DFT results

TiZrTe₄, isolated sheet, +3% biaxial strain in its plane | DFT-LDA | WF 5.18 eV
Nb₂SeTe₃, isolated sheet, +1.6% uniaxial strain along a shortest lattice vector | PW91 | WF 5.15 eV
MoReSe4, sheet | DFT-LDA | WF 4.51 eV
CuAlPBr, sheet, +1% biaxial strain in its plane | DFT (PBE) (remark: doubtful) | WF 4.50 eV